Simulation summary

r²SCAN with HSE06 band edges gives Tm on Sr's site in Sr2ScSbO6 (P21/c) (in the growth that favours it most) (remark: further charges may be stable) a ΔH_f (E_F = E_VBM + E_g/2) of 0.79 eV.

r2SCAN meta-GGA gives electron self-trapping in orthorhombic GaAl4P5 (#44) (remark: no self-trapped carrier was found) a self-trapping energy E_ST of 0.00 eV.

r2SCAN meta-GGA gives monoclinic PdS2O7(12-1) surface (#14) (terminated by a half-occupied layer of O over 2 O, a half-occupied layer of O and SO2) a calculated surface gap of 0.83 eV.

r²SCAN+rVV10 with HSE06 band edges predicts that Br on Te's site in CaTe2 (Pa-3) has a (+1/0) donor level above the valence band of 0.79 eV, a (+1/0) donor level below the conduction band of 1.80 eV, a (0/-1) acceptor level above the valence band of 1.23 eV and a (0/-1) acceptor level below the conduction band of 1.36 eV.